DFT results

[r2SCAN meta-GGA] Mn₃IrAl (P2₁2₁2₁, no. 19), (110) slab: specific surface energy = 1.96 J m⁻²
[r2SCAN meta-GGA] NbWFe₄ (P6₃mc, no. 186), (202̄3) slab: specific surface energy = 2.91 J m⁻²
[r²SCAN+rVV10] PH₄Br (P4/nmm, no. 129), (101) slab: specific surface energy = 0.34 J m⁻²
[r2SCAN meta-GGA] Mn3TaN4 (P-43m), (221) surface: specific surface energy = 1.73 J m⁻²
[r2SCAN meta-GGA] Y₂ZrBi₂Se (P6₃/mmc, no. 194), (202̄3) slab (remark: perhaps lowered by a distortion): specific surface energy = 0.90 J m⁻²
[r2SCAN meta-GGA] Sr₃NiPd₈ (R3m, no. 160), (101̄4) slab: specific surface energy = 1.17 J m⁻²
[r2SCAN meta-GGA] Ag₄TaSb₃O₁₂ (R3m, no. 160), (202̄5) slab (remark: may be polar): specific surface energy = 1.20 J m⁻²
[r2SCAN meta-GGA] CuMnS₄ (P2₁/c, no. 14), (001) slab: specific surface energy = 0.34 J m⁻²
[r2SCAN meta-GGA] CuCr₄VS₈ (F4̄3m, no. 216), (311) slab: specific surface energy = 0.77 J m⁻²
[r2SCAN meta-GGA] Ca₂MnNbO₆ (P1, no. 1), (011) slab: specific surface energy = 1.18 J m⁻²
[r2SCAN meta-GGA] Ta₂ReSi (P4₂/n, no. 86), (100) slab: specific surface energy = 2.60 J m⁻²
[r2SCAN meta-GGA] PtBe2B2 (Aea2), (001) surface (remark: may be polar): specific surface energy = 1.57 J m⁻²
[r2SCAN meta-GGA] K₃BiO₄ (P2/c, no. 13), (011) slab: specific surface energy = 0.37 J m⁻²
[r2SCAN meta-GGA] TiVN2 (I41/amd), (100) surface: specific surface energy = 1.49 J m⁻²
[r2SCAN meta-GGA] MnCoSi₂ (P2₁, no. 4), (201̄) slab: specific surface energy = 1.83 J m⁻²
[r2SCAN meta-GGA] Fe₄GeO₈ (R3m, no. 160), (011̄5) slab (remark: may be polar): specific surface energy = 1.10 J m⁻²